Computed values

ordered Ga0.75Al0.25P (P-43m); DFT (r2SCAN); maximum phonon wavenumber: 465 cm^-1; maximum ωLO(Γ): 457 cm^-1; average phonon wavenumber: 266 cm^-1; ΘD from the first moment of the phonon DOS: 509 K; largest phonon DOS gap: 42 cm^-1; zero-point energy correction: 49.4 meV/atom
AuAlTe2 (Ibam); r2SCAN+rVV10; maximum phonon wavenumber: 369 cm^-1; average phonon wavenumber: 141 cm^-1; ΘD from the first moment of the phonon DOS: 270 K; largest phonon DOS gap: 63 cm^-1; zero-point energy correction: 26.2 meV/atom; cv at 298 K: 0.197 J g⁻¹ K⁻¹
CsMgCl3 (P63/mmc); r2SCAN+rVV10; maximum phonon wavenumber: 389 cm^-1; average phonon wavenumber: 158 cm^-1; ΘD from the first moment of the phonon DOS: 302 K; largest phonon DOS gap: 9 cm^-1; zero-point energy correction: 29.3 meV/atom; cv at 298 K: 0.445 J g⁻¹ K⁻¹
S2O5F2 (P-421c); r2SCAN+rVV10; maximum phonon wavenumber: 1530 cm^-1; maximum ωLO(Γ): 1530 cm^-1
Sr(AsF6)2 (I-42d); DFT (r2SCAN); maximum phonon wavenumber: 765 cm^-1; maximum ωLO(Γ): 765 cm^-1; average phonon wavenumber: 331 cm^-1; ΘD from the first moment of the phonon DOS: 635 K; largest phonon DOS gap: 115 cm^-1; zero-point energy correction: 61.6 meV/atom
Ti2Sn3O10 (Cmm2); DFT (r2SCAN); maximum phonon wavenumber: 788 cm^-1; maximum ωLO(Γ): 781 cm^-1; average phonon wavenumber: 383 cm^-1; ΘD from the first moment of the phonon DOS: 734 K; largest phonon DOS gap: 0 cm^-1; zero-point energy correction: 71.2 meV/atom
YCuS2 (P3m1); DFT (r2SCAN); maximum phonon wavenumber: 365 cm^-1; maximum ωLO(Γ): 362 cm^-1; average phonon wavenumber: 189 cm^-1; ΘD from the first moment of the phonon DOS: 363 K; largest phonon DOS gap: 20 cm^-1; zero-point energy correction: 35.2 meV/atom
astrakhanite-type Na2Cd(SO4)2·4H2O; DFT (r2SCAN); maximum phonon wavenumber: 3515 cm^-1; maximum ωLO(Γ): 3515 cm^-1; average phonon wavenumber: 839 cm^-1; ΘD from the first moment of the phonon DOS: 1610 K; largest phonon DOS gap: 1637 cm^-1; zero-point energy correction: 156.1 meV/atom